Calculations on a substitutional Au impurity at the Pt site (Au_{Pt}) in CuPtBa (space group P-6m2, hexagonal) (1 in 8) with optB88-vdW yield a DOS near EF (about ±0.4 eV) of 0.413 states/eV per atom. With r2SCAN, we obtain for Os3ZrB2 (space group P6/mmm, hexagonal) a DOS near EF (about ±0.4 eV) of 0.591 states/eV per atom. With LDA, we obtain for a substitutional P impurity at the N site (P_{N}) (site 2 of 3) in Mo2Nb2CN3 (space group P2/m, monoclinic) (1 in 12) a DOS near EF (about ±0.4 eV) of 0.327 states/eV per atom. With HSE06, we obtain for Tl substituting for Al (13-fold site) in Mn2FeAl3 (space group P4/mmm) (1 in 12) a DOS near EF (about ±0.4 eV) of 0.328 states/eV per atom, a DOS spin polarization near EF of -40.75 %, a net spin magnetic moment per cell of 31.7 Bohr magnetons and a maximum local spin moment of 3.833 Bohr magnetons. With HSE06, we obtain for a neutral vacancy on the Ni sublattice (V_{Ni}) (site 2 of 4) in Sn2Ni9Sb (space group I4/mmm, tetragonal) (48-atom cell) a DOS near EF (about ±0.4 eV) of 0.446 states/eV per atom. With optB86b-vdW, we obtain for a neutral Ge-on-As antisite in La2Ni2GeAs (space group P-6m2) (24-atom cell) a DOS near EF (about ±0.4 eV) of 0.784 states/eV per atom. Calculations on I substituting for Te (4-fold site) in Sc3Te4 (space group Pbam) (1 in 16) with PBEsol yield a DOS near EF (about ±0.4 eV) of 0.459 states/eV per atom. With r2SCAN+rVV10, we obtain for a substitutional Pt impurity at the Ir site (Pt_{Ir}) in NiIr2La2 (space group C2/m, monoclinic) (1 in 12) a DOS near EF (about ±0.4 eV) of 0.605 states/eV per atom.